Computed values

Task: estimate the r2SCAN+rVV10 result for a surface Mo atom (bonded to 2 O and 10 Mo, and to C of the adsorbate; 1.1 Å below the adsorbate-free surface's top heavy atom; one of 2 alike) beside intact adsorbed tricarbonyl(2,3-dimethylbutadiene)ruthenium on half-monolayer (2×1) phase of O in triply coordinated sites on Mo(110) (at a coverage of 0.89/nm²) (remark: at best metastable, as a reacted form is lower).
Answer: length of the shortest molybdenum–oxygen bond 2.07 Å, d_max(Mo–O) 2.09 Å, minimum Mo–Mo bond length 2.64 Å, longest Mo-Mo bond distance 3.22 Å and d(Mo–C_ads) 2.17 Å